Calculated properties

According to DFT (r2SCAN), a (11-3)-oriented surface of Dy3Pr2Si4 (P21/c, monoclinic) has an E_vac − E_F of 3.18 eV. According to r2SCAN+U, MgV5O12 (P1) (remark: the magnetic order is undecided) has a total magnetic moment per atom of 0.17 μ_B/atom. According to hybrid DFT (HSE06), Gd2Si2O7 (Pnma) has a theoretical energy band gap of 6.87 eV. At the r2SCAN+DMFT at 600 K, paramagnetic level, Mg2VO3 (P-3m1) (double counting: following, kelvin: 600) shows a charge gap of the paramagnetic DMFT solution of 3.3 eV, a maximum single-axis long-lived local moment of the paramagnetic phase from DMFT of 2.88 Bohr magnetons and a maximum instantaneous local moment along a single axis (DMFT) of 2.96 Bohr magnetons. According to DFT (r2SCAN), Ni4ScSi2 (P42/mnm, tetragonal) has a K_0 of 180 GPa. According to DFT (r2SCAN), a (100)-oriented surface of Li4Nb2O5 (Cmmm, orthorhombic) has an E_vac − E_F of 1.64 eV. According to hybrid DFT (HSE06), Ba2O3Zn (C2/c, monoclinic) has an ε_s of 19.6. According to DFT (r2SCAN), K2MgS2 (Ibam) has a r2SCAN-BTE κ_l ∥ a at room temperature of 1.46 W m-1 K-1, a lattice thermal conductivity along the b axis at room temperature (BTE, r2SCAN) of 1.16 W m-1 K-1, a lattice contribution to the c-axis thermal conductivity at room temperature from Boltzmann transport theory at the r2SCAN level of 2.29 W m-1 K-1, a phonon mean free path at 50% cumulative lattice thermal conductivity at room temperature (BTE, r2SCAN) of 8.2 nm, a directionally averaged lattice thermal conductivity κ_l at room temperature for a monoisotopic composition (Peierls–Boltzmann equation, r2SCAN) of 1.65 W m-1 K-1 and a relative weight of four-phonon processes in the scattering of heat-conducting phonons at room temperature (r2SCAN Boltzmann transport) of 13.0 %. At the Meep, on r2SCAN level, As4S3Sc8 (R-3m, rhombohedral) shows a wire grid polarizer contrast ratio at 248 nm of 29.4 dB and a WGP transmission T (λ = 248 nm) of 44 %. According to r2SCAN+rVV10, a (211)-oriented surface of OPbSc3 (Pm-3m, cubic) has a surface energy of 1.19 J/m2. At the Boltzmann equation in r2SCAN level, Cu2RbTaTe4 (Ama2, orthorhombic) shows an off-diagonal fraction κ_OD/κ_L at room temperature (BTE, r2SCAN) of 24.71 %, an anisotropy factor κ_lat(max)/κ_lat(min) at room temperature from the BTE with the r2SCAN meta-GGA of 2.96, a lattice contribution to the thermal conductivity along the least conducting axis at room temperature, calculated by solving the BTE with the r²SCAN functional of 0.16 W m-1 K-1, an average frequency-normalised phonon linewidth at room temperature (Boltzmann transport, r2SCAN) of 6.98 % and a Tr(κ_L)/3 (r2SCAN, T = 300 K) of 0.31 W m-1 K-1. According to hybrid DFT (HSE06), Mg2O6SbSc (R3, rhombohedral) has a lattice thermal conductivity along the most conductive direction at room temperature from the Boltzmann transport equation with HSE06 of 11.60 W m-1 K-1.